{"formula": "Ba3IrO6", "sg": "C2/m", "xc": "PBEsol", "remark": "not the ground state; without LO-TO splitting", "top zone-centre optical mode [cm⁻¹]": 709}
{"formula": "MoRu2Ni2", "sg": "I4mm", "case": "+1.5% shear strain between [001] and [110]", "xc": "PET-OMat-S (machine-learned potential)", "remark": "without LO-TO splitting", "top zone-centre optical mode [cm⁻¹]": 241}